Calculated properties

When a (100) slab of tetragonal Ba1 N2 Zr1 (P4/nmm, no. 129) (8.3 Å thick) is calculated with r2SCAN, the E<sub>vac</sub> − E<sub>VBM</sub> is 2.84 eV. When a film with its surfaces parallel to the (001) planes of Se2 Ti1 (≈8-Å-thick layer) is calculated with HSE06, the E<sub>vac</sub> − E<sub>VBM</sub> is 5.70 eV. We ran HSE06 on a (11-20) slab of rhombohedral ordered CdSe<sub>0.75</sub>Te<sub>0.25</sub> (R3m, no. 160) (6.6 Å thick) and found that its E<sub>vac</sub> − E<sub>VBM</sub> is 6.02 eV. When the (100) surface of In3GaAl2N6 (C2) (9.9 Å film) is calculated with rev-vdW-DF2, the E<sub>vac</sub> − E<sub>VBM</sub> is 5.37 eV. We ran GAM on a (11-20) slab of hexagonal C1 Sc1 Te1 Y1 (P6<sub>3</sub>mc, no. 186) (9.2 Å thick) and found that its E<sub>vac</sub> − E<sub>VBM</sub> is 4.27 eV. When the (11-20) surface of Pb2CdSTe2 (P-3m1) (8.7 Å film) is calculated with EV93, the E<sub>vac</sub> − E<sub>VBM</sub> is 4.43 eV. We ran HSE06 on a neutral Hf vacancy in a sheet of Hf2SnS6 (36-atom cell) and found that its E<sub>vac</sub> − E<sub>VBM</sub> is 7.11 eV. When a (001) slab of orthorhombic F5 Rb2 Sb1 (Cmcm, no. 63) (6.8 Å thick) is calculated with PBEsol, the E<sub>vac</sub> − E<sub>VBM</sub> is 5.50 eV. When the (001) surface of YScSb2 (Pmmn) (8.4 Å film) is calculated with MGGAC, the E<sub>vac</sub> − E<sub>VBM</sub> is 4.08 eV. We ran r2SCAN on the (11-20) surface of BaGeOsO6 (P312) (5.2 Å film) and found that its E<sub>vac</sub> − E<sub>VBM</sub> is 5.82 eV. We ran optB88-vdW on a nanosheet of monoclinic ordered W<sub>0.5</sub>Mo<sub>0.5</sub>STe (P2/m, no. 10) (layer count 3) (remark: doubtful) and found that its E<sub>vac</sub> − E<sub>VBM</sub> is 3.85 eV. We ran PBEsol on a (001) slab of monoclinic O4 Sr1 Te1 (C2/c, no. 15) (6.2 Å thick) and found that its E<sub>vac</sub> − E<sub>VBM</sub> is 6.09 eV. When a (110) slab of tetragonal As1 In1 O4 (I4<sub>1</sub>/amd, no. 141) (9.7 Å thick) is calculated with LDA, the E<sub>vac</sub> − E<sub>VBM</sub> is 8.15 eV. We ran LDA on a (010) slab of monoclinic Al2 In3 N1 P4 (Cm, no. 8) (3.9 Å thick) and found that its E<sub>vac</sub> − E<sub>VBM</sub> is 5.92 eV. We ran PBEsol on a (11-20) slab of rhombohedral Rb1 Sc1 Te2 (R-3m, no. 166) (8.5 Å thick) and found that its E<sub>vac</sub> − E<sub>VBM</sub> is 4.34 eV. When a nanosheet of triclinic Au1 Co1 F6 (P-1, no. 2) (1L) is calculated with rVV10, the E<sub>vac</sub> − E<sub>VBM</sub> is 8.24 eV. When a (100) slab of orthorhombic ordered In<sub>0.8</sub>Al<sub>0.2</sub>P<sub>0.2</sub>Sb<sub>0.8</sub> (Imm2, no. 44) (4.4 Å thick) is calculated with HSE06, the E<sub>vac</sub> − E<sub>VBM</sub> is 5.38 eV. When a (100) film of Cs3Rb2I5 (about 8 Å thick ({211} on the underlying cubic axes), with Tl for the outermost Cs) is calculated with HSE06, the E<sub>vac</sub> − E<sub>VBM</sub> is 5.99 eV. We ran HSE06 on the (010) surface of CsNa2H2F (Immm) (4.6 Å film) and found that its E<sub>vac</sub> − E<sub>VBM</sub> is 4.82 eV. When the (010) surface of LaNiO3 (C2/c) (5.4 Å film) is calculated with HSE06, the E<sub>vac</sub> − E<sub>VBM</sub> is 6.73 eV. We ran HISS on a neutral Ni<sub>Pt</sub> center in a sheet of Ni1 O8 Pt3 (36-atom supercell) and found that its E<sub>vac</sub> − E<sub>VBM</sub> is 9.37 eV. When a (11-20) slab of rhombohedral ordered In<sub>0.4</sub>Ga<sub>0.6</sub>P<sub>0.2</sub>Sb<sub>0.8</sub> (R3m, no. 160) (6.5 Å thick) is calculated with PBEsol, the E<sub>vac</sub> − E<sub>VBM</sub> is 4.79 eV. We ran rev-vdW-DF2 on a nanosheet of monoclinic ordered Hf<sub>0.4</sub>Zr<sub>0.6</sub>S<sub>1.4</sub>Se<sub>0.6</sub> (Cm, no. 8) (layer count 2) (remark: doubtful) and found that its E<sub>vac</sub> − E<sub>VBM</sub> is 6.23 eV. When a (001) slab of triclinic Ag1 P1 Rb2 S4 (P-1, no. 2) (10.1 Å thick) is calculated with r2SCAN, the E<sub>vac</sub> − E<sub>VBM</sub> is 4.20 eV. We ran HSE12s on a (110) slab of cubic Ag1 Mg1 P1 (F-43m, no. 216) (6.4 Å thick) and found that its E<sub>vac</sub> − E<sub>VBM</sub> is 4.58 eV. We ran WC on a (110) slab of orthorhombic Cl3 Cs1 Pd1 (Ibam, no. 72) (8.3 Å thick) and found that its E<sub>vac</sub> − E<sub>VBM</sub> is 5.43 eV. When a (11-20) slab of rhombohedral ordered In<sub>0.25</sub>Ga<sub>0.75</sub>As<sub>0.25</sub>Sb<sub>0.75</sub> (R3m, no. 160) (10.8 Å thick) is calculated with HISS (remark: doubtful: this k-mesh is coarse for a metal), the E<sub>vac</sub> − E<sub>VBM</sub> is 5.17 eV. When a nanosheet of monoclinic S4 Se2 Sn3 (C2/m, no. 12) (1L) is calculated with HSE06@PBE, the E<sub>vac</sub> − E<sub>VBM</sub> is 6.66 eV. When the (010) surface of Mg5CdS6 (C2/m) (16.6 Å film) is calculated with HSE12, the E<sub>vac</sub> − E<sub>VBM</sub> is 5.68 eV. We ran HSE06 on a (100) slab of monoclinic ordered AlP<sub>0.4</sub>As<sub>0.6</sub> (C2, no. 5) (8.8 Å thick) and found that its E<sub>vac</sub> − E<sub>VBM</sub> is 5.29 eV. When a (010) slab of monoclinic ordered GeS<sub>0.5</sub>Se<sub>0.25</sub>Te<sub>0.25</sub> (P2<sub>1</sub>/m, no. 11) (3.9 Å thick) is calculated with HSE06, the E<sub>vac</sub> − E<sub>VBM</sub> is 5.12 eV. We ran HSE06 on a (110) slab of tetragonal Al1 Li1 Se2 (I-42d, no. 122) (6.2 Å thick) and found that its E<sub>vac</sub> − E<sub>VBM</sub> is 6.58 eV.